Formula; Symmetry; Case; measured; Method; Result
Er3InO; Pm-3m; keeping the Sc3InO lattice; -; DFT (PBEsol); "density of states within about 0.2 eV of the Fermi level 2.551 states/eV per atom; spin polarisation near the Fermi level -88.91 %; largest spin moment on one atom 2.464 μB"
Ga3AlAs4; Cm; on the lattice of Ga3AlP4; Ga0.75Al0.25As (alloy, F-43m): band gap 1.81 eV (film, 300 K, direct, reflectivity); HSE06 hybrid DFT; computed smallest direct gap 1.127 eV
HgZn2TeSe2; Imm2; -; -; PET-OMat-S+D3(BJ) (machine-learned potential); highest zone-centre vibration of the computed cell 203.0 cm⁻¹
AgCNS; Pnnm; +0.75% biaxial strain parallel to (001); -; DFT-LDA; "energy relative to the unstrained cell 0.265 meV/atom; mean in-plane stress, positive in tension 0.291 GPa"
Ba3SrO4; Pm-3m; -; -; AM05; "mean electronic relative permittivity 4.122; long-wavelength refractive index (mean over directions) 2.030; birefringence (extraordinary less ordinary index) 0.000"
Rh3Ir; Pm-3m; ε_[001] = -1.5%, uniaxial; -; HSE06 hybrid DFT; "density of states within about 0.2 eV of the Fermi level 0.878 states/eV per atom; mean Fermi velocity 6.551 10⁵ m/s; energy relative to the unstrained cell 3.894 meV/atom; uniaxial stress, positive in tension -6.032 GPa"
NiO2F2; P-1; ε_[010] = +1.2%, uniaxial; -; r2SCAN+rVV10; "lattice constant a 4.707 Å; lattice constant b 4.942 Å; lattice constant c 5.281 Å; density 3.950 g/cm³; mean distance to the nearest neighbour 1.604 Å; shortest distance from F to its first shell of neighbours 1.821 Å"
Pb2HfO4; P42/mbc; keeping the Sn2HfO4 lattice; -; r2SCANh; computed band gap 3.11 eV